Simulation summary

r²SCAN predicts that Ti2ON (P4/mmm) has a theoretical density of 5.46 g cm⁻³, an E_compound − E_competing phases of 130 meV/atom, an energy of cohesion of 6.49 eV atom⁻¹ and a density of states at the Fermi level of 0.52 per eV per atom.
r²SCAN+rVV10 predicts that Mg2Sn2As3P (C2) has a theoretical density of 4.21 g cm⁻³, an E_compound − E_competing phases of 2 meV/atom and an energy of cohesion of 3.31 eV atom⁻¹.
r²SCAN+rVV10 predicts that Y2Ge (P-62m) has a theoretical density of 5.42 g cm⁻³, an E_compound − E_competing phases of 41 meV/atom, an energy of cohesion of 5.06 eV atom⁻¹ and a density of states at the Fermi level of 0.33 per eV per atom.
r²SCAN+rVV10 gives ZrSnO4 (P2/c) a theoretical density of 6.26 g cm⁻³, an E_compound − E_competing phases of 43 meV/atom and an energy of cohesion of 6.31 eV atom⁻¹.
r²SCAN gives rhombohedral AgSbTe2 a theoretical density of 7.09 g cm⁻³, an E_compound − E_competing phases of 20 meV/atom, an energy of cohesion of 2.59 eV atom⁻¹ and a density of states at the Fermi level of 0.22 per eV per atom. In the lab, AgSbTe2 (Fm-3m) shows a density of 7.12 g/cm³ (X-ray density).
r²SCAN+rVV10 gives YSCl (Pmmn) a theoretical density of 3.27 g cm⁻³, an E_compound − E_competing phases of 13 meV/atom and an energy of cohesion of 5.46 eV atom⁻¹.
r²SCAN+U gives Ruddlesden-Popper Sr3Fe2O6 a theoretical density of 5.14 g cm⁻³ and an E_compound − E_competing phases of -19 meV/atom.
r²SCAN+rVV10 gives InAlSe3 (P61) a theoretical density of 4.74 g cm⁻³, an E_compound − E_competing phases of -13 meV/atom and an energy of cohesion of 3.75 eV atom⁻¹.
r²SCAN predicts that MgNbFe4 (F-43m) has a theoretical density of 6.98 g cm⁻³, an E_compound − E_competing phases of 41 meV/atom, an energy of cohesion of 4.44 eV atom⁻¹ and a density of states at the Fermi level of 0.33 per eV per atom.
r²SCAN predicts that Pd2Te (Cmc21) has a theoretical density of 10.15 g cm⁻³, an E_compound − E_competing phases of 64 meV/atom, an energy of cohesion of 3.77 eV atom⁻¹ and a density of states at the Fermi level of 0.49 per eV per atom.
r²SCAN gives LaZnSbO (P4/nmm) a theoretical density of 6.62 g cm⁻³, an E_compound − E_competing phases of -70 meV/atom and an energy of cohesion of 4.64 eV atom⁻¹.
r²SCAN predicts that YZr4N4 (C2/m) has a theoretical density of 6.72 g cm⁻³, an E_compound − E_competing phases of 38 meV/atom, an energy of cohesion of 6.85 eV atom⁻¹ and a density of states at the Fermi level of 0.44 per eV per atom.